{"formula": "BZr2", "sg": "R3m", "xc": "HSE12s", "calculated bandgap energy [eV]": 0.00}
{"formula": "Mo10TaTi", "sg": "C2/m", "xc": "MACE-MPA-0 (machine-learned potential)", "mean atomic volume [Å^3/atom]": 15.9}